Computed values

At the DFT (LDA) level, Au3SnBi3 in R-3, #148 (remark: doubtful: it includes the strain energy of another functional's geometry) shows a ΔHf of 0.0 eV atom⁻¹.
According to DFT (LDA), a neutral La antisite on the Y site in LaYAsSb in R3m, #160 (28 atoms per supercell) has a density of electronic states g(E) within roughly 0.4 eV on either side of the Fermi level of 0.184 states/eV per atom.
At the rev-vdW-DF2 level, Bi2S2Te in R3m, #160 shows a ΔHf of -0.4 eV atom⁻¹.
According to mBEEF, the (11-20) Ga2Al2NP3 surface in R3m, #160 (5.5 Å thick layer) has a calculated lowest direct band-gap energy E_dir of 1.135 eV.
According to DFT-HSE06, the (100) HfCoSi3 surface in Cmmm, #65 (7.6 Å thick layer) has an E_vac − EF of 4.7 eV.
At the GAM level, the (10-10) surface of Y3NiAl3Ge2 in P-62m (11.9 Å film) shows a density of electronic states g(E) within roughly 0.2 eV on either side of the Fermi level of 0.406 states/eV per atom.
At the rVV10 level, In2SSe2 in C2/m, #12 (remark: doubtful) shows a hole effective mass (harmonic mean over directions) of 0.721 m₀.
According to DFT-r2SCAN, an O-on-N substitution (next to 1 Al) in In3AlN3P in P3m1, #156 (1/12 substitution) has a lattice constant a of 3.576 Å, a unit-cell parameter c of 11.90 Å, a mean distance between the dopant and the closest atom of 1.833 Å and a per-atom volume change ΔV/V0 of 0.617 %.
At the DFT-HSE06 level, the (11-20) YPd2Sb surface in P6_3/mmc, #194 (11.3 Å thick layer) shows an E_vac − EF of 4.0 eV.
According to DFT-r2SCAN, a Cu-on-Ag substitution in Mg4RhAg in P4/mmm, #123 (1/4 substitution) has a lattice constant a of 3.232 Å, a unit-cell parameter c of 10.17 Å, a ⟨dNN⟩ (dopant site, 8-fold coordination) of 2.759 Å and a per-atom volume change ΔV/V0 of -1.151 %.
According to DFT-PBEsol, a Li-on-Zn substitution in Sc4Zn in I4/mmm, #139 (1/5 substitution) has a substitution energy of 1.0 eV.
According to DFT-PBEsol, Mn3Fe2Co2 in R-3m, #166 has a lattice constant a of 2.421 Å, a unit-cell parameter c of 41.63 Å, a mass density of 9.299 g/cm^3, a mean nearest-neighbour distance of 2.412 Å and a separation of the closest pair of atoms of 2.405 Å.
According to DFT-PBEsol, the (110) surface of BeSnSb2 in I-42d (6.4 Å film) has an E_vac − EF of 4.7 eV.
At the DFT-r2SCAN level, AuZnGe in F-43m, #216 shows a density of electronic states g(E) within roughly 0.4 eV on either side of the Fermi level of 0.263 states/eV per atom.
According to DFT-PBEsol, TaIrRh in P6_3/mmc, #194 has a c33 of 535.0 GPa, a c44 of 82.07 GPa, a Poisson's ratio νH in the Hill approximation of 0.332, a longitudinal sound speed in the polycrystalline material of 5.080 km s⁻¹, a polycrystalline transverse sound velocity of 2.549 km s⁻¹ and a Debye temperature from elastic constants of 345.2 K.
According to PET-MAD-S 1.6 (machine-learned potential), a Cu-on-Rh substitution (site 1 of 2) in NbRh in Pmma, #51 (1/12 substitution) has a substitution energy of 1.0 eV.